According to rev-vdW-DF2, the dissociation of adsorbed CHCHCHCC into adsorbed CCHCHCC and H on Ru(10-11) (remark: not checked against measurements) has a ΔE_rxn (species adsorbed separately) of -0.28 eV.
According to rev-vdW-DF2, Al(CH3)3 adsorbed on Br-precovered Mo(110) with 5.3 Br atoms per nm² (1.12 nm² cell) (remark: the layer rearranges into a higher form than its reference, and a lower one may exist; an adsorbed state may be short-lived) has a shortest Al-Mo distance (adsorbate Al, surface Mo) of 2.70 angstrom, a shortest C-Mo distance (adsorbate C, surface Mo) of 2.42 angstrom and a longest Al-C bond length in the adsorbate of 2.07 angstrom.
According to r²SCAN+rVV10, a C atom (in CHNO; bonded to O and N, and to O of the surface) of reacted HNCO (turned into CH2NO2 (with OH from the slab, on Si)) on α-cristobalite SiO2(101) with 4.9 Q³ silanols/nm² (coverage 0.61 per nm²) (remark: other products may be lower) has a C–O bond length of 1.23 angstrom, a C–N bond length of 1.36 angstrom, a bond length between adsorbate C and surface O of 1.33 angstrom and a height above the topmost non-hydrogen atom of the adsorbate-free surface of 0.6 angstrom.
At the r²SCAN on r²SCAN+rVV10 geometries level, a C atom (bonded to 3 H and C; one of 2 alike) of intact adsorbed HNEt2 on bare Si(100), with buckled dimers (p(2×2)) (coverage 0.85 per nm²) shows a ground-state partial charge on C from Bader analysis of 0.02 e, a QTAIM charge of C in the presence of the core hole, including the hole's charge of -1.09 e, an adsorbate Bader electron gain in the core-hole state (overstates charge transfer) of 0.16 and a spread of the C 1s initial-state shifts across like atoms (highest minus lowest) of 0.08 eV.